DFT results

Q: What does MACE-MPA-0 (machine-learned potential) give for cubic perovskite TlNiF$_3$ (No. 221) (-1% biaxial strain in the (110) plane)?
A: The average volume per atom is 14.1 Å^3/atom.

Task: estimate the r²SCAN result for RuAgF$_6$ (No. 163).
Answer: electron effective mass m* 3.53 mₑ

Q: What does DFT-LDA give for Ta$_2$Ti$_2$Cu$_3$ (No. 156) (remark: doubtful: it includes the strain energy of another functional's geometry)?
A: The formation energy is -0.02 eV atom⁻¹.

Task: estimate the HSE result for W$_2$Nb (No. 63).
Answer: average volume per atom 16.4 Å^3/atom